Calculated properties

Q: What does DFT (PBEsol) give for Cu₃Co₃Sb₂ (space group #99)?
A: The net moment is 0.31 μB per atom.

Task: estimate the HSEsol result for SbGaAs₂ (space group #160).
Answer: calculated band gap 0.00 eV